Computed values

When a Ga atom (bonded to 4 O at 1.78 to 1.94 Å) in amorphous In-Ga-Zn oxide (In:Ga:Zn = 3:1:1) (defect-free, quenched sample 5) is calculated with r²SCAN with semicore states (remark: such values missed their lab check; a learned potential made the glass), the quadrupole coupling C_Q of ⁷¹Ga is 22.9 MHz.

We ran r2SCAN meta-GGA on wurtzite Al0.75Sc0.25N with Si on 6.25% of the cation sites and compensating vacancies on 2.08% of the cation sites ((0001) film at 0% biaxial strain, one quasi-random Al32Sc12Si3N48 cell, lowest unconstrained path found for polarization reversal in 48 formula units) (remark: not checked against measurements) and found that its switching barrier is 69.5 meV per formula unit.

We ran HSE06 hybrid DFT on (V_O + H) near the interface of polar-oriented GaN with overlying SiO2 (1.4 Å into the amorphous SiO2 from interface 2, the N face, (000-1), of GaN against SiO2) (remark: one site in one model; the passivant doesn't stay bonded at the defect) and found that its net spin moment (charge state +2) is 1 μB, its length of the H atom's shortest bond, to N (charge state +2) is 1.016 Å, its intrinsic atomic orbital (IAO) charge of the H atom (charge state +2) is 0.31 e and its largest Hirshfeld spin of one atom, on Si (charge state +2) is 0.52 μB.

When an O atom (bonded to 3 Ga; 3.84 Å from the defect) at an O vacancy holding two H (charge +2; as one H on metal and a hydroxyl; the missing O was bonded to 3 Ga; nearest metals Ga at 1.9 Å, Ga at 2.0 Å, Ga at 2.1 Å, Zn at 3.0 Å and Ga at 3.1 Å) in amorphous Ga-Zn oxide (Ga:Zn = 5:1) is calculated with r2SCAN meta-GGA (remark: not checked against measurements; a learned potential made the glass; without the cell's charged background, about 0.2 eV higher per unit of positive charge; with the core hole its sign may differ), the initial-state O 1s binding-energy shift (relative to its element's mean in the defect-free film) is -0.09 eV and the initial-state O 1s binding-energy shift (relative to the same atom without the defect) is 0.27 eV.

When Co(Si) in 3C-SiC in F-43m (3C polytype, charge -1, spin 2, about D2d symmetry, nucleus: C with 4 Si at 1.88 to 1.89 Å, 3.61 Å from the atom with the most spin, mean of 8 alike) is calculated with HSE06 hybrid DFT, the principal ¹³C hyperfine value (smallest in size) is 0.23 MHz, the principal ¹³C hyperfine value (middle in size) is -0.57 MHz, the principal ¹³C hyperfine value (largest in size) is -0.70 MHz and the core-polarization part of the isotropic ¹³C hyperfine coupling is -0.08 MHz.

When an O atom (bonded to 3 In and 1 Ga; to 2 In and 2 Ga without the defect; 2.82 Å from the defect) at interstitial H (charge -1; as a hydroxyl; nearest metals Ga at 2.3 Å, In at 2.6 Å, In at 2.8 Å, Ga at 3.0 Å and In at 3.3 Å) in amorphous In-Ga-O with In:Ga = 3:1 is calculated with r2SCAN meta-GGA (remark: such values missed their lab check; a learned potential made the glass; the structure isn't a minimum in HSE06; it may ionize in a larger cell; metals trap two of the electrons, and in HSE06 such forms are almost never as stable as charge +1; includes a lasting rearrangement of the glass), the quadrupole coupling C_Q of ¹⁷O is -3.46 MHz and the field-gradient asymmetry η is 0.27.

We ran r²SCAN+rVV10 on the etch step *PH + HCl(g) → Cl (on 1 In) + *PH-H (HCl splitting its H-Cl bond; once the site has reacted with 1 HCl) on unpassivated InP(110) surface (1.47 nm² cell) (remark: not checked against measurements; other bonds change too) and found that its energy of the same dissociation (from the separated reactants to its lowest product found, which may be bonded otherwise than in the equation) is -0.75 eV.

When an O atom (neighbours Zn at 1.89 Å (which has 3 O), Ga at 1.94 Å (5 O), Zn at 2.09 Å (4 O), In at 2.17 Å (6 O); 2.84 Å from the defect) at an O vacancy holding one H (charge +1; as H on metal; the missing O was bonded to 3 In and 1 Zn; nearest metals In at 2.2 Å, In at 2.3 Å, Zn at 2.5 Å, In at 2.6 Å and Ga at 3.3 Å) in amorphous In-Ga-Zn oxide (In:Ga:Zn = 4:1:1) is calculated with LAK ΔSCF on r²SCAN geometries (remark: not checked against measurements; a learned potential made the glass; without the cell's charged background, about 0.2 eV higher per unit of positive charge), the core-level O 1s binding-energy shift (relative to its element's mean in the defect-free film) is 0.56 eV.

We ran HSE06 hybrid DFT on the oxygen vacancy with an added hydrogen atom near the interface of orthorhombic Hf0.5Zr0.5O2(100) deposited on amorphous SiO2 (1.8 Å into the orthorhombic Hf0.5Zr0.5O2 from interface 2) (remark: one site in one model; the passivant doesn't stay bonded at the defect; its depth differs with its charge; this method missed its lab check) and found that its transition level above valence band of orthorhombic Hf0.5Zr0.5O2 (+3/+1) is 3.06 eV.

We ran r²SCAN+rVV10 on the etch step (*N)2SiF2 + COF2(g) → (*N)SiF3 + *N(COF) (COF2 breaking the Si-N back bond; once the site has reacted with 1 HF; the site also has a dative bond to *NH2) on β-Si3N4(0001) (F: 6.0 nm⁻², NH: 6.0 nm⁻²) (1.50 nm² cell) (remark: one edge is a state of the slab's back) and found that its calculated gap of the thin slab with its surface states (before the step) is 4.61 eV, its calculated gap of the thin slab with its surface states (at the transition state) is 4.60 eV and its calculated gap of the thin slab with its surface states (with the products adsorbed) is 4.60 eV.

When a Cl atom (bonded to Ta of the surface) of reacted SiH2Cl2 (split into ClH2Si (on O) and Cl (on Ta)) on a-Ta2O5 with OH coverage of 4.7 nm⁻² (coverage 0.79 per nm²) is calculated with HSE06 ΔSCF on r²SCAN+rVV10 geometries (remark: not checked against measurements; one small patch, and a learned potential made the glass; the surface is metastable, as it has a lower form; other products may be lower), the core-level Cl 2p3/2 binding-energy shift (relative to Cl bonded to Si in gaseous SiH2Cl2) is -3.80 eV.

When an O atom (bonded to 3 In and 1 Ga; 3.00 Å from the defect) at an O vacancy (charge 0; the missing O was bonded to 1 In and 2 Ga; nearest metals Ga at 1.5 Å, In at 2.1 Å, Ga at 2.1 Å, In at 3.0 Å and In at 3.5 Å) in amorphous In-Ga-O with In:Ga = 2:1 is calculated with HSE06 on r²SCAN geometries (remark: such values missed their lab check; a learned potential made the glass), the quadrupole coupling C_Q of ¹⁷O is -2.58 MHz.

We ran DFT-LDA on perovskite SrTiO3 with 4 Ca for Sr and 4 Hf for Ti in 8 formula units (one quasi-random cell, stress-free, space group P1, pseudocubic axes a ≤ b ≤ c) (remark: not checked against measurements; the perovskite cell's tilts and polarity may come from its cation order; the cell is polar, so this may be a frozen ferroelectric's response; omits the quantum motion that keeps real SrTiO3 non-polar; includes local shifts around the defects) and found that its ionic polarization from formal charges is 7.0 μC/cm².

When hydrogen loss from adsorbed SiHCH3 (SiHCH3* → SiCH3* + H*) on the Ni/Si-terminated NiSi(010) slab with bulk axes b < a < c is calculated with harmonic transition-state theory on rev-vdW-DF2 (remark: this method missed its lab check on barriers; no saddle was found on the path), the log10 of the forward rate constant in s⁻¹ (200 °C) is 12.0, the log10 of the forward rate constant in s⁻¹ (300 °C) is 12.3, the log10 of the forward rate constant in s⁻¹ (400 °C) is 12.5 and the log10 of the backward rate constant in s⁻¹ (300 °C, per site at unit coverages) is 10.2.

When Cl(i) in Nb4N3 in I4/mmm (under 1 bar of Cl2, if no compound forms) is calculated with PBEsol on rescaled r²SCAN geometries (remark: not checked against measurements), the log10 of the solubility in Cl atoms per host atom (100 °C) is -40.0, the log10 of the solubility in Cl atoms per host atom (400 °C) is -24.6 and the log10 of the solubility in Cl atoms per host atom (800 °C) is -17.5.

We ran HSE06 hybrid DFT on a nearest-neighbor Te(C)–V(C) pair in cubic diamond (C) (in the lowest form on its migration path) (remark: depends on the cell's size; the same calculation in r2SCAN missed its lab check) and found that its lowest principal value of the elastic dipole (positive if it expands the crystal) (charge 0) is -5.9 eV, its middle principal value of the elastic dipole (positive if it expands the crystal) (charge 0) is 47.8 eV and its highest principal value of the elastic dipole (positive if it expands the crystal) (charge 0) is 47.8 eV.

When SnS-type Sn2STe monolayer, SnS side up and SnTe side down (in a form with no polar shift, on its own relaxed lattice) is calculated with r2SCAN meta-GGA (remark: not checked against measurements; the gap closes away from the polar form, so it's sensitive to the k-mesh), the energy relative to the polar form is 173.75 meV per 4-atom cell.

When the second transition state in the aqueous cleavage of the Ge-O bond of Ge(OH)3-OSiH3 (a cluster model of SiGe's oxide) by water (1 further explicit water, in pure water, associative path; at this point: Ge-O breaks and 2 H transfers) is calculated with B3LYP-D4/C-PCM, the Ge-O distance (bond to the leaving group) is 1.933 Å and the magnitude of the imaginary frequency is 375 cm-1.

We ran r²SCAN ΔSCF on r²SCAN+rVV10 geometries on an F atom (bonded to C, and to Mg of the surface) of intact adsorbed hexafluoroacetylacetone (enol) on clean MgO(100) slab (coverage 0.71 per nm²) (remark: its lab check passed, but had no case like this; at best metastable, as a reacted form is lower; a bond of the surface opens) and found that its core-level F 1s binding energy (from the vacuum level of the adsorbate-free surface, calibrated to one measured line) is 692.85 eV.

When Rh(Zr) in monoclinic ZrO2 (charge +1, spin 1, about C1 symmetry, nucleus: O with 4 Zr at 2.14 to 2.29 Å, 3.71 Å from the atom with the most spin) is calculated with HSE06 hybrid DFT, the isotropic ¹⁷O hyperfine coupling a is -1.88 MHz, the axial ¹⁷O hyperfine coupling b (A∥ = a + 2b) is -0.99 MHz, the quadrupole coupling eQVzz/h of ¹⁷O is -0.78 MHz, the field-gradient asymmetry η is 0.84, the net spin on the atom (in its Voronoi cell) is 0.011 electrons and the net s spin on the atom (in its PAW sphere) is 0.001 electrons.

We ran HSE06 on r²SCAN geometries on an O atom (bonded to 3 In and 1 Zn; 3.76 Å from the defect) (the higher in coupling of 2 such) at interstitial H (charge -1; as a hydroxyl; nearest metals Zn at 2.3 Å, Zn at 2.4 Å, Ga at 2.7 Å, Zn at 2.9 Å and Ga at 3.0 Å) in amorphous In-Ga-Zn oxide (In:Ga:Zn = 2:1:3) (remark: such values missed their lab check; a learned potential made the glass; it may ionize in a larger cell; metals trap two of the electrons, and in HSE06 such forms are almost never as stable as charge +1) and found that its quadrupole coupling C_Q of ¹⁷O is 2.53 MHz.

When polar orthorhombic (Pca21) HfO2 with Sr on 6.25% of the cation sites and Nb on 12.5% of the cation sites (stress-free, one quasi-random Hf26Nb4Sr2O64 cell, single domain, axis 1 the long one and 3 along the polarization as counted from fluorite) is calculated with HSE06 hybrid DFT (remark: not checked against measurements), the piezoelectric constant d33 is -0.9 pm/V, the piezoelectric constant d31 is -10.4 pm/V, the piezoelectric constant d32 is -2.3 pm/V, the piezoelectric constant d15 is -5.4 pm/V, the piezoelectric constant d24 is 8.1 pm/V and the piezoelectric constant d33,f of a clamped film (along c) is -3.62 pm/V.

When a near-interfacial V_O center in the Al2O3 (amorphous)/β-Ga2O3(-201) stack (1.0 Å into the amorphous Al2O3 from interface 2, total charge 0, reaction: the O vacancy + H2 → 2 H on its cations) is calculated with r²SCAN+rVV10 + transition-state theory with a kT/h prefactor (remark: one path at one site in one model; not checked against measurements), the log10 of the zero-point-corrected forward rate per second (at 125 °C) is 2.5, the log10 of the zero-point-corrected forward rate per second (at 400 °C) is 7.0, the log10 of the zero-point-corrected reverse rate per second (at 125 °C) is -21.0 and the log10 of the zero-point-corrected reverse rate per second (at 400 °C) is -6.9.

When solid Fe(C5H4Br)2 (C5H4Br has SMILES Brc1ccc[cH-]1) (molecular crystal, space group P21, 2 formula units per primitive cell) is calculated with rev-vdW-DF2 (remark: this method missed its lab check on differences between like compounds; probably too high, as the crystal has no thermal expansion or disorder), the sublimation entropy at 298 K and 1 bar is 207 J/(mol K).